Simulation summary

r2SCAN+rVV10 on rescaled PBEsol geometries run on CoSi2, (331) surface, fluorite structure, unreconstructed, terrace ending in a whole Si-Co-Si layer, vicinal to (111), third lowest-energy edge termination in PBEsol at midway chemical potentials, whose least coordinated atom is Co with 4 neighbours, with 1 fewer Si atom per period than the crystal and its terraces would have (remark: not checked against measurements; run without spin, though a magnetic state lies lower) finished: electron work function = 4.68 eV